DFT results

With PBE, we obtain for the (100) surface of Mg3Zn2O5 (space group C2/m) (13.1 Å film) an E$_{vac}$ − E$_{CBM}$ of 3.91 eV.